Calculated properties

## GaZn2Sc3 in P-3m1, -0.8% biaxial strain in the (0001) plane
LDA results
DOS near EF (about ±0.2 eV): 0.819 states/eV per atom

## ordered Na0.75Li0.25Br in Pm-3m
PET-OMAD-S (machine-learned potential) results
atomic volume: 24.7 Å³/atom

## ZrV2Mg2 in I4/mmm
GGA-PBEsol results
remark: not the ground state; doubtful
DOS near EF (about ±0.2 eV): 1.098 states/eV per atom
elastic stiffness coefficient c11: 155.0 GPa
elastic stiffness coefficient c12: 47.20 GPa
elastic stiffness coefficient c13: 47.34 GPa
elastic stiffness coefficient c33: 155.2 GPa
elastic stiffness coefficient c44: 36.10 GPa

## Pt2Cu2Ti in I4/mmm
GGA-PBEsol results
atomic volume: 13.9 Å³/atom